{"compound": "CsKI2O6", "space_group": "Pm", "system": "+1.5% biaxial strain in the (001) plane", "method": "DD-RSH-CAM", "calculated minimum vertical band gap [eV]": 5.984}